rhombohedral Mg5HgSSe5 (R3, no. 146) was studied in GGA-PBEsol, where its mean electron effective mass equals 0.17 m_e. monoclinic AlNbO4 (+1.5% uniaxial strain along [010]) was studied in AM05, where its mean electron effective mass equals 1.27 m_e. tetragonal LiCd2InSe4 (I-42m, no. 121) (-1.5% biaxial strain in the (001) plane) was studied in r²SCAN, where its mean electron effective mass equals 0.17 m_e. HfSn2SSe5 (P3m1) (+1.5% uniaxial strain along [1-100]) was studied in r²SCAN+rVV10, where its mean electron effective mass equals 0.42 m_e. Within LAK, Na2InGaSe4 (Amm2) is found to have a mean electron effective mass of 0.20 m_e. Within r²SCAN+D3(BJ), C10H4N2S2 (P-1) (+1% biaxial strain in the (010) plane) (remark: doubtful) is found to have a mean electron effective mass of 2.17 m_e. monoclinic KMgCuS2 (P2/c, no. 13) was studied in GGA-PBEsol, where its mean electron effective mass equals 0.72 m_e. Within r²SCAN+D3(BJ)-ATM, tetragonal K2CdTiO4 (I-4, no. 82) (+1.12% shear strain between [001] and [110]) is found to have a mean electron effective mass of 0.71 m_e. Within mBEEF, SnBe3S3Se (Pmm2) (remark: doubtful) is found to have a mean electron effective mass of 0.77 m_e. Within r²SCAN, trigonal SnMn3STe3 (P3m1, no. 156) is found to have a mean electron effective mass of 1.53 m_e. Within GGA-PBEsol, Cs3RbBr4 (Im-3m) is found to have a mean electron effective mass of 0.33 m_e. monoclinic Mg2SnGeO4 (Cm, no. 8) was studied in r²SCAN, where its mean electron effective mass equals 2.06 m_e. Within HSE, RbLiSnF6 (P312) is found to have a mean electron effective mass of 0.72 m_e. SrZnO2 (R-3m) (-1% biaxial strain in the (10-10) plane) was studied in r²SCAN, where its mean electron effective mass equals 0.55 m_e. tetragonal Sr3Hf2S7 (I4/mmm, no. 139) was studied in GGA-PBEsol, where its mean electron effective mass equals 0.22 m_e. Within GGA-PBEsol, orthorhombic BaCaCdP2 (Cmc21, no. 36) is found to have a mean electron effective mass of 0.35 m_e. Within mTASK, monoclinic Sb4S2Se3Te (Pm, no. 6) is found to have a mean electron effective mass of 0.40 m_e. trigonal CdZn7S7Se (P3m1, no. 156) was studied in r²SCAN, where its mean electron effective mass equals 0.19 m_e. monoclinic MgIn2Se2Te2 (C2, no. 5) (-3.6% biaxial strain in the (001) plane) was studied in r²SCAN, where its mean electron effective mass equals 0.18 m_e. Within HSE, tetragonal BSb (P42/mnm, no. 136) (+2.4% shear strain between [110] and [001]) is found to have a mean electron effective mass of 0.34 m_e. monoclinic Ga4AlBP4Sb2 (Cm, no. 8) (on the lattice of Ga4AlBAs4Sb2) was studied in r²SCAN+SOC, where its mean electron effective mass equals 0.10 m_e. SnC2N2Se2 (P-1) (at 1 GPa) was studied in rev-vdW-DF2 (remark: doubtful), where its mean electron effective mass equals 1.28 m_e. cubic RaCaScPO6 (F-43m, no. 216) was studied in r²SCAN, where its mean electron effective mass equals 1.31 m_e. monoclinic Ag2ZnSnS3Te (Cm, no. 8) was studied in r²SCAN, where its mean electron effective mass equals 0.11 m_e. cubic NaBaZnSb (F-43m, no. 216) (on the lattice of NaBaHgSb) was studied in HSE, where its mean electron effective mass equals 0.21 m_e. cubic BaSrAgSb (F-43m, no. 216) was studied in r²SCAN+rVV10, where its mean electron effective mass equals 0.16 m_e. trigonal MgHgBeS3 (P3m1, no. 156) was studied in GGA-PBEsol, where its mean electron effective mass equals 0.19 m_e. C2H12Ga2N2 (P21/c) (at 2 GPa) was studied in r²SCAN+D4, where its mean electron effective mass equals 1.43 m_e. monoclinic AgCNS was studied in r²SCAN, where its mean electron effective mass equals 0.69 m_e. Within r²SCAN, monoclinic Cu2SiSe3 (Cc, no. 9) (+2.25% biaxial strain in the (010) plane) is found to have a mean electron effective mass of 0.12 m_e. Within GGA-PBEsol, tetragonal Na2TlNbO4 (I-42m, no. 121) (+1% biaxial strain in the (110) plane) is found to have a mean electron effective mass of 0.65 m_e. Within rVV10, triclinic C4H5BrClN3 (P-1, no. 2) (remark: doubtful) is found to have a mean electron effective mass of 4.08 m_e.